DFT results

Al3 C5 Nb3 in P6_3/mmc, same cell size and shape as Hf3Al3C5
functional: PBEsol
DOS within ~0.4 eV of EF: 0.328 states/eV per atom

Cu1 La2 S6 Ti1 in Fm-3m
functional: PBEsol
DOS within ~0.2 eV of EF: 0.293 states/eV per atom